DFT results

Formula	Symmetry	Method	Remark	Energy of mixing from Ca2Ir2GaSi and Ca2Ru2GaSi in the P4mm structure [meV/atom]
orthorhombic Ca2RuIrGaSi	Pmm2	rev-vdW-DF2	doubtful: it includes the strain energy of another functional's geometry	-24.30